ωB97M-V//ωB97X-D3(BJ) predicts that the gas-phase dissociation CH2=C=O⁻ → CH2C⁻ + O (parent molecule: ketene) (remark: not checked against measurements; the ion is at best metastable) has a 0 K dissociation energy of 6.50 eV. r2SCAN+rVV10 gives a surface C atom (bonded to 6 W; 1.4 Å below the surface's top heavy atom; one of 12 alike) of bare WC(0001), ending in W a C-W bond length (min) of 2.16 Å and a d_max(C–W) of 2.21 Å. B2GP-PLYP-D3(BJ)//ωB97X-D3(BJ) predicts that the gas-phase dissociative electron attachment e⁻ + Co(O2CH)2 → Co(O2CH) + O2CH⁻ (remark: not checked against measurements; spin-contaminated; an electronic state is unsure) has a thermochemical threshold E_th(0 K) of 1.76 eV. B2GP-PLYP-D3(BJ)//ωB97X-D3(BJ) gives gaseous IrCp(SMe2) (name: (cyclopentadienyl)(dimethyl sulfide)iridium) (remark: a ground state's spin is unsure) a singlet–triplet splitting ΔE_ST (triplet minus singlet, no ZPE) of 0.30 eV. r2SCAN+rVV10 gives layered hexagonal (held flat) GaN with Sc on 41.7% of the cation sites (clamped to the wurtzite phase's (0001) plane at -2% biaxial strain, one quasi-random Ga28Sc20N48 cell) (remark: not checked against measurements) a relative energy (wurtzite film = 0) of 389.4 meV per formula unit. PBEsol gives the polar Pca2₁ phase of Hf0.5Zr0.5O2 with 6.25 cat.% Ti (uniform switching with polar-spacer interchange, (001) film, ε_biax = -2%, one quasirandom Hf15Zr15Ti2O64 cell) (remark: not checked against measurements) a ΔE_sw (switching barrier) of 63.7 meV per formula unit, an E_reversed − E_initial (dopants fixed in place) of 0.1 meV per formula unit and a spontaneous polarisation along c, taken as half the switched charge of 61.8 μC/cm2. transition-state theory on optB88-vdW//r2SCAN+rVV10 predicts that the reaction [C2H3O2]* + AlMe3 → Me* + [C2H3O2]AlMe2 (AlMe3 = trimethylaluminium) at a full inhibitor layer of acetic acid (bound by AcOH + OH* → C2H3O2* + H2O; 3.4 per nm²), less one molecule per cell, on non-crystalline SiO2 with 4.1 surface OH groups per square nanometer (surface cell area 1.45 nm², p = 10 Pa) (remark: not checked against measurements; from a constrained structure, not a true saddle; one patch of a glass that a learned potential made; the slab has a lower form; with estimated vibrations) has a log10 of the forward rate constant from the adsorbed state (s⁻¹) at 250 °C of 2.3. harmonic transition-state theory on r2SCAN+rVV10//rev-vdW-DF2 gives the conversion of adsorbed C2H4 and adsorbed oxygen into adsorbed CH2CH and adsorbed OH on Ni(111) (remark: the same calculation in rev-vdW-DF2 missed its lab check on barriers) a log10 of the forward reaction rate per site in s⁻¹ at unit coverages and 200 °C of 2.0, a log10 of the forward reaction rate per site in s⁻¹ at unit coverages and 300 °C of 3.9, a log10 of the forward reaction rate per site in s⁻¹ at unit coverages and 400 °C of 5.3 and a log10 of the reverse rate coefficient in s⁻¹ per surface site at 300 °C, for unit coverages of the reacting species of 4.3. HSE06 gives gallium replacing titanium (Ga(Ti)) in rutile (titanium(IV) oxide) (charge 0, spin 1/2, about C1 symmetry, nucleus: O with 3 Ti at 1.92 to 2.01 Å, 2.74 Å from the atom with the most spin, mean of 2 alike) a p-projected spin magnetization within the atom's PAW sphere of 0.016 electrons. ωB97X-D3(BJ) gives gaseous RuO2(OH)2⁺ (doublet, cation of: dihydroxodioxoruthenium) a highest Hirshfeld spin population of any monatomic O ligand on the central Ru atom of 0.65 and a Hirshfeld N_α − N_β for each hydroxo ligand of 0.00. r2SCAN predicts that interstitial chlorine (Cl(i)) in Al3Zr (zirconium trialuminide) (space group I4/mmm, no. 139) (D0₂₃ structure) (remark: a host atom left its site as it relaxed) has a relaxation volume in a 200-site supercell of 25.7 Å^3, a minimum interatomic distance between the defect atom and Al of 2.21 Å and a Bader charge of the Cl defect atom of -1.34 e. r2SCAN-D4//ωB97X-D3(BJ) predicts that the gas-phase dissociative electron attachment e⁻ + AlEtCl → AlCl⁻ + C2H5 (remark: not checked against measurements) has a thermochemical threshold E_th(0 K) of 1.02 eV. scalar-relativistic r2SCAN gives a free pair of neutral iron and cobalt atoms (lowest of the calculated electronic states) an E(next) − E(lowest) for the electron configurations found at R = 0.9 Å of 0.05 eV, an E(next) − E(lowest) for the electron configurations found at R = 1 Å of 0.17 eV, an E(next) − E(lowest) for the electron configurations found at R = 1.1 Å of 0.38 eV, an E(next) − E(lowest) for the electron configurations found at R = 1.2 Å of 0.28 eV, an E(next) − E(lowest) for the electron configurations found at R = 1.3 Å of 0.28 eV and an E(next) − E(lowest) for the electron configurations found at R = 1.4 Å of 0.04 eV. ωB97M-V//ωB97X-D3(BJ) gives gaseous Ru(acac) (name: (acetylacetonato)ruthenium) (remark: a ground state's spin is unsure; spin-contaminated) an E(anion, optimized) − E(anion, neutral geometry) of -0.35 eV. scalar-relativistic ωB97M-V predicts that a free pair of neutral aluminum and arsenic atoms (b = 0 trajectory on the lowest electronic state found, as a function of relative translational energy) (remark: not checked against measurements) has an apsis of the collision at 1 eV of 1.767 Å, an apsis of the collision at 3 eV of 1.658 Å, an apsis of the collision at 10 eV of 1.457 Å, an apsis of the collision at 30 eV of 1.205 Å, an apsis of the collision at 100 eV of 0.914 Å and an apsis of the collision at 300 eV of 0.693 Å. ωB97M-V/SMD//B3LYP-D4 predicts that the third transition state in the aqueous cleavage of the Si-O bond of SiF3-OSi(OH)3 (a cluster model of SiO2) by HF2⁻ with NH4⁺ (3 further explicit waters, etchant at 1 mol/L, its parts already together, associative path; at this point: H transfer) has a Si–O(leaving group) Wiberg bond index of 0.41, an IAO charge on the central Si atom of 2.00 e and a leaving O atom charge (IAO) of -0.91 e. transition-state theory on ωB97M-V//PBE0-D3(BJ) predicts that the gas-phase reaction GeCl4 + H2O → GeCl3(OH) + HCl (remark: not checked against measurements; the barrier from the reactants' complex may be much higher) has a lg(k′/s⁻¹) at 200 °C and 100 Pa coreactant partial pressure, pseudo-first-order of -7.2, a lg(k′/s⁻¹) at 300 °C and 100 Pa coreactant partial pressure, pseudo-first-order of -5.4 and a lg(k′/s⁻¹) at 400 °C and 100 Pa coreactant partial pressure, pseudo-first-order of -4.1. r2SCAN gives an In atom (bonded to 4 O; to 5 O without the defect; 2.37 Å from the defect) at an O vacancy holding one H (charge +1; as H on metal; the missing O was bonded to 4 In; nearest metals In at 2.0 Å, In at 2.1 Å, In at 2.4 Å, In at 2.4 Å and In at 3.7 Å) in am-In2O3 (remark: such values missed their lab check, which had only other elements; a learned potential made the glass; the sign means little, as η is near 1) a ¹¹⁵In quadrupole coupling C_Q (eQV_zz/h) of 226 MHz and an EFG tensor asymmetry of 0.97. r2SCAN+rVV10 gives the reaction Cl* + H* → HCl(g) (recombinative desorption) with one atom from each of two neighbouring top atoms that aren't dimerised (GeH-Cl and GeH-H) on otherwise H-covered Ge(001)-2×1 under −3.0% in-plane strain (periodic surface cell, 2.41 nm²) (remark: not checked against measurements) a reaction energy with products at infinite separation of 0.51 eV, a ΔE_r to the adsorbed product state, prior to desorption of 0.36 eV and a desorption energy E_des (gaseous product) of 0.16 eV. rev-vdW-DF2//r2SCAN+rVV10 predicts that the reaction Sc* + 3 F* + HCOOH(g) → Sc vacancy + ScF2(HCOO)(g) + HF(g) at a top Sc atom (originally bonded to 5 F) on ScF3(100) at its fivefold site (1.62 nm² cell) (remark: r2SCAN+rVV10 missed its lab check on which materials etch; the vacancy's form may be peculiar to r2SCAN+rVV10) has an overall reaction energy per atom removed of 4.73 eV. HSE06 gives interstitial O next to interstitial O in 4H-SiC (space group P63mc) (4H polytype, charge +1, spin 1/2, about Cs symmetry, nucleus: C with 1 O at 1.39 Å and 2 Si at 1.81 Å, with the most spin) (remark: this charge is never the stable one) a smallest-magnitude principal component of the carbon-13 HFC tensor of 28.6 MHz, a principal ¹³C hyperfine coupling constant of intermediate magnitude of 33.1 MHz, a ¹³C hyperfine principal value A_zz (largest in magnitude) of 255 MHz and a core contribution to A_iso(¹³C) of -86.1 MHz. PBEsol gives an ordered alloy formed by replacing 1 out of every 8 P atoms with S in InP (indium monophosphide) (space group F-43m, no. 216) (electrically neutral F-43m cell of In8P7S, shear loading along [11-2] on (111), fully relaxed apart from the imposed shear) (remark: not checked against measurements; another distortion may set in much earlier; earlier instabilities weren't tested) an ideal shear strength (ISS) taken as the first peak in true stress of 2.44 GPa, an engineering shear strain γ_m corresponding to the stress maximum of 35 % and a relative change in theoretical shear strength compared with the undoped material of -38.7 %. PBE0-D3(BJ)//ωB97X-D3(BJ) predicts that gaseous MnH(CO)3 (name: tricarbonylhydridomanganese) (remark: not checked against measurements; a ground state's spin is unsure) has an ionisation energy (vertical) of 7.61 eV, an adiabatic ionisation potential (AIP) of 7.27 eV, an electron affinity at the fixed neutral geometry of 1.29 eV and an adiabatic electron affinity E_ea of 1.68 eV. r2SCAN-D4//ωB97X-D3(BJ) predicts that vapor-phase MoCl3(NH2) splitting into neutral MoCl3 and NH2 fragments (remark: not checked against measurements) has a 0 K bond dissociation energy of 3.12 eV.